Q: What does rev-vdW-DF2 give for the reaction Ru(dmbd)(CO)3(g) + Al(C2H5)3(g) → RuAl(s) + dmbd(g) + 3 C2H4(g) + 3 CO(g) + 3/2 H2(g) (dmbd: 2,3-dimethylbutadiene) (remark: this method missed its lab check, putting depositions too far uphill)?
A: The electronic reaction energy is 4.26 eV, the reaction free energy with each gas at 1 bar (200 °C) is -0.58 eV, the reaction free energy with each gas at 1 bar (300 °C) is -1.46 eV and the reaction free energy with each gas at 1 bar (400 °C) is -2.33 eV.

Task: estimate the RPBE//rev-vdW-DF2 result for the reaction CoCp2(g) + 1/3 (CH3)2NNH2(g) → Co(s) + 2 CpH(g) + 2/3 HCN(g) (remark: this method missed its lab check, putting depositions too far uphill).
Answer: electronic reaction energy 0.27 eV, reaction free energy with each gas at 1 bar (200 °C) -0.85 eV, reaction free energy with each gas at 1 bar (300 °C) -1.06 eV and reaction free energy with each gas at 1 bar (400 °C) -1.26 eV

Task: estimate the RPBE//rev-vdW-DF2 result for the reaction Rh(C2H4)2Cp(g) + 49/6 O3(g) → Rh(s) + 9 CO2(g) + 13/2 H2O(g) (remark: this method missed its lab check, putting depositions too far uphill).
Answer: electronic reaction energy -63.11 eV, reaction free energy with each gas at 1 bar (200 °C) -66.82 eV, reaction free energy with each gas at 1 bar (300 °C) -67.68 eV and reaction free energy with each gas at 1 bar (400 °C) -68.52 eV

Task: estimate the RPBE//rev-vdW-DF2 result for the reaction Ni(CH2CHCH2)Cp(g) + 3/2 CH3OH(g) → Ni(s) + 8/3 CH3CHCH2(g) + 3/2 CO(g) (remark: this method missed its lab check, putting depositions too far uphill).
Answer: electronic reaction energy -0.39 eV, reaction free energy with each gas at 1 bar (200 °C) -1.95 eV, reaction free energy with each gas at 1 bar (300 °C) -2.25 eV and reaction free energy with each gas at 1 bar (400 °C) -2.55 eV

Task: estimate the RPBE//rev-vdW-DF2 result for the reaction Ni(tmeda)Cl2(g) + 11 AlH(CH3)2(g) → NiAl3(s) + 6 Al(CH3)3(g) + 2 Al(CH3)2Cl(g) + tmeda(g) + 11/2 H2(g) (tmeda: tetramethylethylenediamine) (remark: this method missed its lab check, putting depositions too far uphill).
Answer: electronic reaction energy -8.11 eV, reaction free energy with each gas at 1 bar (200 °C) -8.63 eV, reaction free energy with each gas at 1 bar (300 °C) -8.77 eV and reaction free energy with each gas at 1 bar (400 °C) -8.90 eV

Q: What does r2SCAN+rVV10//rev-vdW-DF2 give for the net reaction ZrF$_4$(g) + 3SiH$_3$CH$_3$(g) = ZrSi$_2$(s) + SiF$_4$(g) + 3H$_2$(g) + 3CH$_4$(g) (remark: this method missed its lab check, putting depositions too far uphill)?
A: The electronic reaction energy is -2.13 eV, the reaction free energy with each gas at 1 bar (200 °C) is -3.18 eV, the reaction free energy with each gas at 1 bar (300 °C) is -3.41 eV and the reaction free energy with each gas at 1 bar (400 °C) is -3.64 eV.

Task: estimate the rev-vdW-DF2 result for the reaction Ru(CH2CHCHCH2)(PhEt)(g) + 2 CH3OH(g) → Ru(s) + 6 C2H4(g) + 2 CO(g) (PhEt: ethylbenzene) (remark: this method missed its lab check, putting depositions too far uphill).
Answer: electronic reaction energy 4.20 eV, reaction free energy with each gas at 1 bar (200 °C) -0.22 eV, reaction free energy with each gas at 1 bar (300 °C) -1.04 eV and reaction free energy with each gas at 1 bar (400 °C) -1.85 eV

Q: What does r2SCAN+rVV10//rev-vdW-DF2 give for the reaction Co(acac)3(g) + 2 SiH2I2(g) → CoSi2(s) + 3 CH3CCH(g) + 6 CO(g) + 9/2 H2(g) + 4 HI(g) (acac: acetylacetonate) (remark: this method missed its lab check, putting depositions too far uphill)?
A: The electronic reaction energy is 17.85 eV, the reaction free energy with each gas at 1 bar (200 °C) is 5.78 eV, the reaction free energy with each gas at 1 bar (300 °C) is 3.65 eV and the reaction free energy with each gas at 1 bar (400 °C) is 1.52 eV.

Task: estimate the r2SCAN+rVV10//rev-vdW-DF2 result for the reaction W(C6H6)2(g) + 15 O3(g) → W(s) + C6H6(g) + 6 CO2(g) + 15 O2(g) + 3 H2O(g) (remark: this method missed its lab check, putting depositions too far uphill).
Answer: electronic reaction energy -60.23 eV, reaction free energy with each gas at 1 bar (200 °C) -66.24 eV, reaction free energy with each gas at 1 bar (300 °C) -67.56 eV and reaction free energy with each gas at 1 bar (400 °C) -68.84 eV

Q: What does r2SCAN+rVV10//rev-vdW-DF2 give for the reaction Co(s) + Al(CH3)3(g) → CoAl(s) + 3/4 C(s) + 9/4 CH4(g) (remark: this method missed its lab check, putting depositions too far uphill)?
A: The electronic reaction energy is -2.38 eV, the reaction free energy with each gas at 1 bar (200 °C) is -2.67 eV, the reaction free energy with each gas at 1 bar (300 °C) is -2.73 eV and the reaction free energy with each gas at 1 bar (400 °C) is -2.79 eV.

Task: estimate the RPBE//rev-vdW-DF2 result for the reaction MoCp2Cl2(g) + 6 H2(g) → Mo(s) + 5 C2H4(g) + 2 HCl(g) (remark: this method missed its lab check, putting depositions too far uphill).
Answer: electronic reaction energy -0.43 eV, reaction free energy with each gas at 1 bar (200 °C) -0.82 eV, reaction free energy with each gas at 1 bar (300 °C) -1.03 eV and reaction free energy with each gas at 1 bar (400 °C) -1.22 eV

Q: What does rev-vdW-DF2 give for the reaction Ni(tmeda)Cl2(g) + 5 SiH2Cl2(g) → NiSi(s) + tmeda(g) + 4 SiHCl3(g) + 3 H2(g) (tmeda: tetramethylethylenediamine) (remark: this method missed its lab check, putting depositions too far uphill)?
A: The electronic reaction energy is -2.29 eV, the reaction free energy with each gas at 1 bar (200 °C) is -3.52 eV, the reaction free energy with each gas at 1 bar (300 °C) is -3.73 eV and the reaction free energy with each gas at 1 bar (400 °C) is -3.95 eV.

Task: estimate the rev-vdW-DF2 result for the reaction ScCp3(g) + 5/4 SiH3Cl(g) → ScSi(s) + 3 CpH(g) + 1/4 SiHCl3(g) + 1/2 HCl(g) (remark: this method missed its lab check, putting depositions too far uphill).
Answer: electronic reaction energy 1.71 eV, reaction free energy with each gas at 1 bar (200 °C) 0.66 eV, reaction free energy with each gas at 1 bar (300 °C) 0.42 eV and reaction free energy with each gas at 1 bar (400 °C) 0.20 eV

Task: estimate the RPBE//rev-vdW-DF2 result for the reaction Ir(MeCp)(chd)(g) + 6 NH3(g) → Ir(s) + C6H6(g) + 6 HCN(g) + 21/2 H2(g) (chd: 1,3-cyclohexadiene) (remark: this method missed its lab check, putting depositions too far uphill).
Answer: electronic reaction energy 11.18 eV, reaction free energy with each gas at 1 bar (200 °C) 2.00 eV, reaction free energy with each gas at 1 bar (300 °C) 0.59 eV and reaction free energy with each gas at 1 bar (400 °C) -0.85 eV

Task: estimate the rev-vdW-DF2 result for the reaction 3/2 [Cu(iPr-amd)]2(g) + 4 Al(CH3)3(g) → Cu3Al(s) + 3 Al(iPr-amd)(CH3)2(g) + 3 C2H4(g) + 3 H2(g) (iPr-amd: N,N'-diisopropylacetamidinate) (remark: this method missed its lab check, putting depositions too far uphill).
Answer: electronic reaction energy -3.84 eV, reaction free energy with each gas at 1 bar (200 °C) -5.86 eV, reaction free energy with each gas at 1 bar (300 °C) -6.19 eV and reaction free energy with each gas at 1 bar (400 °C) -6.53 eV

Task: estimate the rev-vdW-DF2 result for the reaction Cu(acac)2(g) + 3 O3(g) → Cu(s) + 2 CH3C(O)CHO(g) + 2 CH2CO(g) + 3 O2(g) + H2O(g) (acac: acetylacetonate) (remark: this method missed its lab check, putting depositions too far uphill).
Answer: electronic reaction energy -5.35 eV, reaction free energy with each gas at 1 bar (200 °C) -8.94 eV, reaction free energy with each gas at 1 bar (300 °C) -9.63 eV and reaction free energy with each gas at 1 bar (400 °C) -10.31 eV

Q: What does r2SCAN+rVV10//rev-vdW-DF2 give for the reaction W((CH3)3CN)2(N(CH3)2)2(g) + 3 SiH2I2(g) → WSi2(s) + 2 CH3C(CH2)CH3(g) + 2 CH3NCH2(g) + SiI2(g) + 2 NH3(g) + 4 HI(g) (remark: this method missed its lab check, putting depositions too far uphill)?
A: The electronic reaction energy is 5.82 eV, the reaction free energy with each gas at 1 bar (200 °C) is 0.58 eV, the reaction free energy with each gas at 1 bar (300 °C) is -0.43 eV and the reaction free energy with each gas at 1 bar (400 °C) is -1.44 eV.

Task: estimate the optB88-vdW//rev-vdW-DF2 result for the reaction TiF4(g) + 6 SiH3Cl(g) → TiSi2(s) + SiF4(g) + 3 SiH2Cl2(g) + 6 H2(g) (remark: this method missed its lab check, putting depositions too far uphill).
Answer: electronic reaction energy -1.28 eV, reaction free energy with each gas at 1 bar (200 °C) -2.56 eV, reaction free energy with each gas at 1 bar (300 °C) -2.80 eV and reaction free energy with each gas at 1 bar (400 °C) -3.05 eV

Task: estimate the rev-vdW-DF2 result for the reaction Ru(Me-amd)2(CO)2(g) + 6 AlH3(N(CH3)3)(g) → RuAl6(s) + 6 N(CH3)3(g) + 4 HCN(g) + 2 CO(g) + 8 H2(g) + 4 CH4(g) (Me-amd: N,N'-dimethylacetamidinate) (remark: this method missed its lab check, putting depositions too far uphill).
Answer: electronic reaction energy 3.10 eV, reaction free energy with each gas at 1 bar (200 °C) -8.55 eV, reaction free energy with each gas at 1 bar (300 °C) -10.77 eV and reaction free energy with each gas at 1 bar (400 °C) -12.99 eV

Task: estimate the r2SCAN+rVV10//rev-vdW-DF2 result for the reaction 2 MoOCl4(g) + 3 N2H4(g) → Mo2N(s) + 5/2 N2(g) + 8 HCl(g) + 2 H2O(g) (remark: this method missed its lab check, putting depositions too far uphill).
Answer: electronic reaction energy 0.08 eV, reaction free energy with each gas at 1 bar (200 °C) -5.85 eV, reaction free energy with each gas at 1 bar (300 °C) -6.86 eV and reaction free energy with each gas at 1 bar (400 °C) -7.88 eV

Task: estimate the r2SCAN+rVV10//rev-vdW-DF2 result for the reaction 3 Ni(Me-amd)2(g) + SiHCl3(g) → Ni3Si(s) + 6 CH3NCCH2(g) + 6 HCN(g) + 8 H2(g) + 3 HCl(g) (Me-amd: N,N'-dimethylacetamidinate) (remark: this method missed its lab check, putting depositions too far uphill).
Answer: electronic reaction energy 21.17 eV, reaction free energy with each gas at 1 bar (200 °C) 5.13 eV, reaction free energy with each gas at 1 bar (300 °C) 2.37 eV and reaction free energy with each gas at 1 bar (400 °C) -0.41 eV

Task: estimate the optB88-vdW//rev-vdW-DF2 result for the reaction 2 NiCp2(g) + 3 Al(C2H5)3(g) → Ni2Al3(s) + 4 CpH(g) + 9 C2H4(g) + 5/2 H2(g) (remark: this method missed its lab check, putting depositions too far uphill).
Answer: electronic reaction energy 3.17 eV, reaction free energy with each gas at 1 bar (200 °C) -4.33 eV, reaction free energy with each gas at 1 bar (300 °C) -5.69 eV and reaction free energy with each gas at 1 bar (400 °C) -7.03 eV

Q: What does rev-vdW-DF2 give for the reaction 1.362 W(s) + CH3OH(g) → 0.02128 W17O47(s) + WC(s) + 2 H2(g) (remark: not checked against measurements)?
A: The electronic reaction energy is -1.29 eV, the reaction free energy with each gas at 1 bar (200 °C) is -1.99 eV, the reaction free energy with each gas at 1 bar (300 °C) is -2.04 eV and the reaction free energy with each gas at 1 bar (400 °C) is -2.11 eV.

Q: What does r2SCAN+rVV10//rev-vdW-DF2 give for the reaction 2 Cu(s) + H2O2(g) → Cu2O(s) + H2O(g) (remark: not checked against measurements)?
A: The electronic reaction energy is -2.62 eV, the reaction free energy with each gas at 1 bar (200 °C) is -2.61 eV, the reaction free energy with each gas at 1 bar (300 °C) is -2.61 eV and the reaction free energy with each gas at 1 bar (400 °C) is -2.60 eV.

Task: estimate the RPBE//rev-vdW-DF2 result for the reaction MoF6(g) + 3/2 N2H4(g) → MoN(s) + N2(g) + 6 HF(g) (remark: this method missed its lab check, putting depositions too far uphill).
Answer: electronic reaction energy 0.09 eV, reaction free energy with each gas at 1 bar (200 °C) -3.19 eV, reaction free energy with each gas at 1 bar (300 °C) -3.80 eV and reaction free energy with each gas at 1 bar (400 °C) -4.41 eV

Task: estimate the r2SCAN+rVV10//rev-vdW-DF2 result for the reaction MoOCl4(g) + 3 SiH3CH3(g) → MoSi2(s) + SiCl4(g) + CO(g) + 6 H2(g) + 2 CH3(g) (remark: this method missed its lab check, putting depositions too far uphill).
Answer: electronic reaction energy 2.51 eV, reaction free energy with each gas at 1 bar (200 °C) -1.45 eV, reaction free energy with each gas at 1 bar (300 °C) -2.13 eV and reaction free energy with each gas at 1 bar (400 °C) -2.82 eV

Q: What does optB88-vdW//rev-vdW-DF2 give for the reaction 7/3 Ru(s) + Ru(hfac)2(CO)2(g) → 9 C(s) + 10/3 RuF3(g) + 3 CO2(g) + 2 HF(g) (hfac: hexafluoroacetylacetonate) (remark: this method missed its lab check, putting depositions too far uphill)?
A: The electronic reaction energy is 5.79 eV, the reaction free energy with each gas at 1 bar (200 °C) is -0.93 eV, the reaction free energy with each gas at 1 bar (300 °C) is -2.22 eV and the reaction free energy with each gas at 1 bar (400 °C) is -3.50 eV.

Task: estimate the optB88-vdW//rev-vdW-DF2 result for the reaction HfCpCl3(g) + SiH3CH3(g) → HfSi(s) + 8/7 CpH(g) + 2/7 CH4(g) + 3 HCl(g) (remark: this method missed its lab check, putting depositions too far uphill).
Answer: electronic reaction energy 4.76 eV, reaction free energy with each gas at 1 bar (200 °C) 3.28 eV, reaction free energy with each gas at 1 bar (300 °C) 3.00 eV and reaction free energy with each gas at 1 bar (400 °C) 2.71 eV

Task: estimate the r2SCAN+rVV10//rev-vdW-DF2 result for the reaction Al(CH3CH(CH2)CH3)3(g) + 1/2 [Cu(iPr-amd)]2(g) → CuAl(s) + HiPr-amd(g) + 3 CH3C(CH2)CH3(g) + H2(g) (HiPr-amd: N,N'-diisopropylacetamidine, iPr-amd: N,N'-diisopropylacetamidinate) (remark: this method missed its lab check, putting depositions too far uphill).
Answer: electronic reaction energy 1.04 eV, reaction free energy with each gas at 1 bar (200 °C) -1.94 eV, reaction free energy with each gas at 1 bar (300 °C) -2.49 eV and reaction free energy with each gas at 1 bar (400 °C) -3.04 eV

Q: What does optB88-vdW//rev-vdW-DF2 give for the reaction Cu(hfac)(vtms)(g) + 2 Al(CH3)3(g) → CuAl2(s) + vtms(g) + 11/16 CF2CCHCCF(g) + 63/16 CH3F(g) + 2 CO(g) + 13/8 CH4(g) (hfac: hexafluoroacetylacetonate, vtms: vinyltrimethylsilane, SiC5H12) (remark: this method missed its lab check, putting depositions too far uphill)?
A: The electronic reaction energy is 4.45 eV, the reaction free energy with each gas at 1 bar (200 °C) is 0.05 eV, the reaction free energy with each gas at 1 bar (300 °C) is -0.83 eV and the reaction free energy with each gas at 1 bar (400 °C) is -1.68 eV.

Task: estimate the optB88-vdW//rev-vdW-DF2 result for the reaction Pt(CH3)2(CO)2(g) + 1/2 CH3OH(g) → Pt(s) + 5/2 CO(g) + 2 CH4(g) (remark: this method missed its lab check, putting depositions too far uphill).
Answer: electronic reaction energy -0.06 eV, reaction free energy with each gas at 1 bar (200 °C) -2.02 eV, reaction free energy with each gas at 1 bar (300 °C) -2.39 eV and reaction free energy with each gas at 1 bar (400 °C) -2.75 eV

Q: What does r2SCAN+rVV10//rev-vdW-DF2 give for the reaction 2 Cu(s) + Cu(P(CH3)3)(acac)(g) → Cu3P(s) + 3 C(s) + CO2(g) + 4 CH4(g) (acac: acetylacetonate) (remark: this method missed its lab check, putting depositions too far uphill)?
A: The electronic reaction energy is -2.42 eV, the reaction free energy with each gas at 1 bar (200 °C) is -5.05 eV, the reaction free energy with each gas at 1 bar (300 °C) is -5.55 eV and the reaction free energy with each gas at 1 bar (400 °C) is -6.03 eV.